crystal, space group, theory, result
Co1 Sc5, Cmcm, r²SCAN, largest atomic moment 1.14 μB; magnetisation 0.18 T; size of the spin polarisation at Fermi level 53 %; lead of parallel spins over the best other order 7 meV per magnetic atom
MgZn3S4, P-43m, r²SCAN, magnetic moment 0.0 μB per atom
(210) Cu2 Hf1 Rh1 surface, F-43m, r2SCAN+rVV10, surface energy 2.1 J/m²
(201) Eu1 Mn2 O5 surface, Pbam, r²SCAN, work function 4.8 eV